Calculated properties

compound, space group, functional, remark, calculated direct–fundamental bandgap difference (TASK) [eV]
CuMg2InS4, Pmn2_1, TASK, -, 0.00
K2BaCdP2, Pmc2_1, TASK, -, 0.02
LiNbO3-type zinc metastannate, R3c, TASK, -, 0.00
zircon scandium vanadate, -, TASK, -, 0.00
Cu2MgGeTe4, I-42m, TASK, -, 0.09
MgAs2, I4122, TASK, -, 0.00
beta-gallia, -, TASK, -, 0.04
InSe3, P1, TASK, -, 0.07
LiGaS2, Pna21, TASK, -, 0.06
Ag3AsSe4, Pmn2_1, TASK, -, 0.03
AgTaWO6, R3, TASK, -, 0.04
LiBaAs, P-6m2, TASK, -, 0.00
ordered inverse spinel zinc orthotitanate, -, TASK, -, 0.00
K2CdSnO4, C2, TASK, -, 0.00
SrCu2S2, I4_1/amd, TASK, -, 0.00
barium magnesium niobate, P-3m1, TASK, -, 0.19
Ba3Sc2F12, Immm, TASK, -, 0.00
Ag2CdSiSe2S2, C2, TASK, -, 0.14
MgCd2ZnTe4, I-4, TASK, -, 0.00
Hf2TiO6, Pbcn, TASK, -, 0.01
NaY2F7, R-3m, TASK, -, 0.02
SmTaO4, P2/c, TASK, 4f levels left out, 0.37
sodium potassium niobate, Pm, TASK, -, 0.39
gamma-tantalum oxynitride, -, TASK, -, 0.25
AgCdInS3, Cm, TASK, -, 0.02
AgCuCdSiTe4, I-4, TASK, -, 0.00
Li2HfN2, P-3m1, TASK, -, 0.88
KTaB2O6, Pmn2_1, TASK, -, 0.20
Ba2Ta2O7, Cmcm, TASK, -, 0.00
Na2ZnSnO4, Pc, TASK, -, 0.00
InGa2AlO6, Pna2_1, TASK, -, 0.00
InSiAs, Imm2, TASK, -, 0.11